Calculated properties

| formula | space group | system | theory | remark | γ$_{surf}$ [J m⁻²] | lab value |
|---|---|---|---|---|---|---|
| VTa$_2$C$_3$(10-10) slab | P-3m1, #164 | thickness t = 8.1 Å | revPBE | doubtful: it includes the strain energy of another functional's geometry | 3.19 | - |
| TiYSi(100) slab | P4/nmm, #129 | thickness t = 6.1 Å | r2SCAN meta-GGA | doubtful: it includes the strain energy of another functional's geometry | 1.72 | - |
| SnCdPt$_2$(11-20) slab | P-6m2, #187 | thickness t = 8.3 Å | GGA-PBE | - | 0.89 | - |
| copper(110) slab | - | thickness t = 3.8 Å | EAM (force field) | - | 1.50 | Cu (fcc, Fm-3m): mean surface energy 1.7 J/m² |
| orthorhombic Ni$_3$Ta(001) slab | - | thickness t = 4.5 Å | GGA-PBEsol | - | 2.91 | - |
| WC-type tantalum(IV) carbide(11-20) slab | P-6m2, #187 | thickness t = 7.6 Å | GGA-PBE | - | 2.46 | TaC (phase not stated): mean surface energy 1.29 J/m² (1373 K) |
| SiGe$_5$C$_6$(10-10) slab | P31m, #157 | thickness t = 9.5 Å | GGA-PBEsol | - | 1.03 | - |
| AuLi$_2$Mg$_3$(10-10) slab | P-3m1, #164 | thickness t = 12.0 Å | GGA-PBEsol | - | 0.90 | - |
| AlIn$_2$P$_2$Sb(100) slab | I4mm, #107 | thickness t = 7.4 Å | rev-vdW-DF2 | doubtful: it includes the strain energy of another functional's geometry | 0.54 | - |
| nickel monosilicide(010) slab | Pmmn, #59 | thickness t = 11.4 Å | BLYP | - | 1.02 | - |
| Au3AgIn | P3m1 | (11-20) surface, 6.9 Å film | PET-OMat-S (machine-learned potential) | - | 0.63 | - |
| Hf$_2$CN(11-20) slab | R-3m, #166 | thickness t = 8.1 Å | PET-OMAD-S (machine-learned potential) | - | 3.28 | - |
| RbMnTe2 | I-4m2 | (100) surface, 4.3 Å film | AM05 | doubtful: it includes the strain energy of another functional's geometry | 0.35 | - |
| Be$_2$CaGe$_2$(100) slab | P4/nmm, #129 | thickness t = 8.1 Å | PBE+D3(BJ) | doubtful: it includes the strain energy of another functional's geometry | 1.26 | - |
| AlGaNAs(11-20) slab | R3m, #160 | thickness t = 7.2 Å | MACE-MPA-0 (machine-learned potential) | - | 0.31 | - |
| SrAgNiAs2 | I-4m2 | (100) surface, 6.4 Å film | r2SCAN meta-GGA | doubtful: it includes the strain energy of another functional's geometry | 0.83 | - |
| ordered Sn$_{0.5}$Ge$_{0.5}$O$_2$(100) slab | Cmmm, #65 | thickness t = 12.9 Å | revTPSS | doubtful: it includes the strain energy of another functional's geometry | 1.12 | - |
| ordered W$_{0.5}$Mo$_{0.5}$GeSi(010) slab | Cm, #8 | thickness t = 9.8 Å | GGA-PBE | - | 2.24 | - |
| Co$_2$MoTa$_3$(110) slab | Fmm2, #42 | thickness t = 6.4 Å | MACE-MPA-0 (machine-learned potential) | - | 2.60 | - |
| Ta2W2Mo | Cm | (010) surface, 4.5 Å film | GGA-PBEsol | - | 3.15 | - |
| Pd$_2$CoTi$_3$Ge$_3$(010) slab | Amm2, #38 | thickness t = 5.7 Å | WC | doubtful: it includes the strain energy of another functional's geometry | 2.21 | - |
| ZnBeO$_2$(110) slab | I-42d, #122 | thickness t = 4.6 Å | DFT-LDA | doubtful: it includes the strain energy of another functional's geometry | 1.82 | - |
| Al$_6$NiCoRu(11-20) slab | P3m1, #156 | thickness t = 4.0 Å | PET-OMat-S (machine-learned potential) | - | 1.38 | - |
| MoPt2-type VPt2 | Immm | (001) surface, 8.4 Å film | r2SCAN meta-GGA | doubtful: it includes the strain energy of another functional's geometry | 2.43 | - |
| molybdenum monophosphide(11-20) slab | P-6m2, #187 | thickness t = 8.0 Å | GGA-PBEsol | - | 2.74 | - |
| ZnMg$_2$O$_3$(001) slab | I4/mmm, #139 | thickness t = 19.0 Å | DFT-LDA | doubtful: it includes the strain energy of another functional's geometry | 1.17 | - |
| NbP | I41md | (100) surface, 6.7 Å film | GGA-PBE | - | 2.58 | - |
| ordered Ge$_{0.5}$Si$_{0.5}$O$_2$(010) slab | P2$_1$/c, #14 | thickness t = 6.5 Å | rigid-ion Morse (force field) | - | 1.86 | - |
| elemental gallium(010) slab | Cmce, #64 | thickness t = 7.6 Å | PET-MAD-S 1.6 (machine-learned potential) | - | 0.98 | Ga (Cmce): mean surface energy 0.77 J/m² (293 K) |
| vacancy-ordered double perovskite Rb2PdCl6 | Fm-3m | (111) surface, 11.4 Å film | r2SCAN meta-GGA | - | 0.10 | - |
| marcasite iron ditelluride(001) slab | Pnnm, #58 | thickness t = 9.6 Å | RPBE | doubtful: it includes the strain energy of another functional's geometry | 0.81 | - |
| ordered Ta$_{0.5}$Nb$_{0.5}$As$_{0.5}$P$_{0.5}$(100) slab | Imm2, #44 | thickness t = 11.8 Å | GGA-PBEsol | - | 2.69 | - |